Calculated properties

r2SCAN+SOC run on ordered Hf0.5Ti0.5Nb0.5Ta0.5C2 (P-1, #2) (remark: doubtful: it includes the strain energy of another functional's geometry) finished: energy of mixing from HfNbTi2C4 and HfNbTa2C4 in the C2/m structure = -17.62 meV/atom
DFT-HSE06 run on C8Hf2Nb2TaTi3 (P1, #1) (remark: doubtful: it includes the strain energy of another functional's geometry) finished: energy of mixing from HfNbTi2C4 and HfNbTa2C4 in the C2/m structure = -11.87 meV/atom